an O vacancy with added SH near the interface of amorphous Al2O3 on amorphous InGaZnO4, 0.6 Å into the amorphous Al2O3 from interface 1 / hybrid DFT (HSE06) (remark: one site in one model; a lower structure may be missing; the passivant doesn't stay bonded at the defect; includes a wider rearrangement of the stack; an unsure charge correction; not checked against measurements) / binding energy E$_{B}$ relative to the SH radical in vacuum (electron chemical potential at the VBM of amorphous InGaZnO$_{4}$, positive means bound): 3.01 eV
amorphous 3:1:1 indium-gallium-zinc oxide, Ga atom (bonded to 4 O; 3.24 Å from the defect) at interstitial H (charge +1; as a hydroxyl; nearest metals In at 2.6 Å, In at 2.6 Å, In at 3.0 Å, Ga at 3.2 Å and In at 3.8 Å) / LAK on r2SCAN geometries (remark: such values missed their lab check; a learned potential made the glass) / ⁷¹Ga C_Q: 11.9 MHz
gas-phase activation of CH$_{4}$ by Rh(acac)(CO) to give the oxidative-addition product RhH(acac)(CH$_{3}$)(CO), acac: acetylacetonate / PBE0-D3(BJ)//ωB97X-D3(BJ) (remark: the same calculation in ωB97M-V missed its lab check on transition metals' reaction enthalpies; a species has a lower, rearranged form) / ΔH$_{rxn}$ at 298 K: -32.5 kJ/mol
gas-phase reaction InMe2(OSiH3) → InMe(OSiH3) + Me / PBE0-D3(BJ) / length of the In-C bond to the dissociating ligand before dissociation: 2.136 Å / summed Wiberg-Mayer bond order to the departing ligand: 0.86 / compliance-based force constant of the bond that breaks: 198 N/m / total Bader charge of the departing ligand in the reactant complex: -0.34 e / D$_{e}$ to unrelaxed fragments: 300 kJ/mol
the gas-phase dissociative ionization e⁻ + ZnBr2 → ZnBr + Br⁺ + 2 e⁻ / PBE0-D3(BJ)//ωB97X-D3(BJ) (remark: not checked against measurements) / thermodynamic energy threshold E$_{thr}$ at 0 K: 15.53 eV
monoclinic (P21/c) Hf0.5Zr0.5O2 with Ti on 6.25% of the cation sites, clamped to the polar phase's (001) plane at -2% biaxial strain, in its own lowest orientation, one quasi-random Hf15Zr15Ti2O64 cell / HSE06 on r2SCAN+rVV10 geometries (remark: not checked against measurements) / HOMO energy relative to the polar Pca2_1 film, anion-aligned: -0.08 eV / CBM relative to the polar Pca21 film's CBM, anion-aligned: -0.01 eV
tetragonal TiAl$_{3}$ (I4/mmm, No. 139), vacancy-mediated migration of Ta, on the Al sublattice, in a pair with one Al vacancy / PBEsol on r2SCAN geometries (remark: the same calculation in r2SCAN missed its lab check; a lower, disordered structure isn't counted; an upper bound) / E$_{a}$ for diffusion at constant c$_{v}$: 0.97 eV
amorphous In-Ga-Zn oxide (In:Ga:Zn = 5:1:6), In atom (with a share of the trapped electrons; neighbours O at 2.10, 2.10 and 2.13 Å; nearest metal In at 2.86 Å; 1.85 Å from the defect) at an O vacancy (charge 0; the missing O was bonded to 2 In and 2 Zn; nearest metals Zn at 1.7 Å, In at 1.8 Å, In at 2.0 Å, Zn at 2.4 Å and Zn at 3.1 Å) / HSE06 on r2SCAN geometries (remark: such values missed their lab check, which had only other elements; a learned potential made the glass) / quadrupole coupling constant C_Q of ¹¹⁵In: -86 MHz / asymmetry parameter of the nuclear quadrupole interaction: 0.61